Simulation summary

At the HSE06 with spin–orbit coupling level, the P impurity occupying the Si site with 2 Ge and 2 Si neighbours on the film side of the interface between Si$_{0.5}$Ge$_{0.5}$ and amorphous Ti$_{0.50}$(Si,Ge)0.50 (site 1, sample 11) shows a ΔE$_{seg}$ (bulk reference) of -1.13 eV and a change in electron barrier height (ΔΦ$_B$,n) of -0.162 eV. According to PET-MAD (a learned potential, unrelaxed), the a-Ti$_{0.62}$(Si,Ge)0.38/Si$_{0.5}$Ge$_{0.5}$ junction (sample 4) with one Ge atom of the amorphous film (site 6, next to 7 Ti and 2 Si) replaced by S has a ΔE$_{seg}$ (bulk reference) of -2.16 eV. At the PET-MAD (a learned potential, unrelaxed) level, Se in a void of the film (site 3, with 1 Ti and 6 Si as neighbours) at a contact of amorphous Ti0.50Si0.50 on Si, sample 22 shows a ΔE$_{seg}$ (bulk reference) of 1.99 eV. According to PET-MAD (a learned potential, unrelaxed), Se for Ge in plane 1 (site 2, with 2 Ti, 2 Ge and 2 Si as neighbours) at a contact of amorphous Ti0.50(Si,Ge)0.50 on Si0.5Ge0.5, sample 4 has a ΔE$_{seg}$ (bulk reference) of -1.40 eV. According to PET-MAD (a learned potential), O* on the Pt(111)-supported Re monolayer with +3% applied strain has an E$_{ads}$(O) at 1/4 ML of -5.12 eV, a differential O adsorption energy from 1/4 to 1/2 ML of -4.81 eV, a differential O adsorption energy from 1/2 to 1 ML of -3.85 eV and a surface-normal vibrational wavenumber of O at 1/4 ML of 482 cm⁻¹. According to PET-MAD (a learned potential), the C jump along CH$_2$–Si(IV)–CH$_2$, with CH$_2$ substituted for O, in model D of the SiO$_2$/Si(110) interface (around site 30, Si–O–Si bond angles 158° and 127°) has an energy change ΔE of the diffusion jump of 3.63 eV and a diffusion barrier of 5.18 eV. According to PET-MAD (a learned potential), S hopping along Si⁴⁺-Se(for O)-Si⁴⁺ in amorphous SiO2, model A (across 31: Si-O-Si 142°) has a formation energy E$_f$ relative to the atom in bulk crystalline Si of -0.196 eV and an energy change ΔE of the diffusion jump of 0.0482 eV. According to r²SCAN (CP2K, on a learned potential's structure, mesh: 2), Si hopping along Si⁰-Si²⁺-O at a Si(001)/SiO2 interface, model A (entry 4: Si-Si 2.37 Å, Si-O-Si 126°) at +0.3% strain has a formation energy E$_f$ relative to the atom in bulk crystalline Si of 4.24 eV and a diffusion barrier of 0.234 eV. At the PET-MAD (a learned potential) level, O* on the Ir(111)-supported Al monolayer with +0.8% applied strain shows an E$_{ads}$(O) at 1/4 ML of -5.16 eV, a differential O adsorption energy from 1/4 to 1/2 ML of -5.72 eV, a differential O adsorption energy from 1/2 to 1 ML of -6.35 eV and a surface-normal vibrational wavenumber of O at 1/4 ML of 482 cm⁻¹. According to PET-MAD (a learned potential), the Mo Σ13(134) grain boundary has a grain boundary energy of 1.74 J/m2 and a grain boundary excess volume of 0.192 Å. At the PET-MAD (a learned potential, unrelaxed) level, P for Si in plane 3 (site 3, with 4 Si as neighbours) at a contact of amorphous Co0.50Si0.50 on Si, sample 2 shows a ΔE$_{seg}$ (bulk reference) of -0.0939 eV. According to PET-MAD (a learned potential), O* on strained Pt(111) (ε = +0.6%) has an E$_{ads}$(O) at 1/4 ML of -2.15 eV, a differential O adsorption energy from 1/4 to 1/2 ML of -1.50 eV, a differential O adsorption energy from 1/2 to 1 ML of -0.383 eV and a surface-normal vibrational wavenumber of O at 1/4 ML of 447 cm⁻¹.